Simulation summary

With DFT-r2SCAN, we obtain for Ti3La4O12 [R-3] a Wulff shape elongation of 1, an equilibrium crystal shape (ECS) flatness of 1.24, a proportion of the equilibrium particle surface occupied by the dominant facet type of 19 %, an average surface energy of the equilibrium crystal shape of 1.127 J/m2, an E_form (5 nm NP) of -3.537 eV/atom and a sphericity of the Wulff shape of 0.95.